| Crystal | Space group | System | Functional | Result |
|---|---|---|---|---|
| YGa7Se20 | Cm | (001) surface | r2SCAN+rVV10 | surface energy 0.22 J m-2 |
| Bi₁₀Se₃ | R3̄m, No. 166 | - | hybrid DFT (HSE06) | theoretical band gap E_g 0.00 eV |
| CaGeF6 | R-3 | - | DFT (r2SCAN) | cell volume per atom 14.2 Å^3/atom |
| (001)-oriented Sr₂Ga surface | C2/m, No. 12 | - | r2SCAN+rVV10 | surface energy 0.40 J m-2 |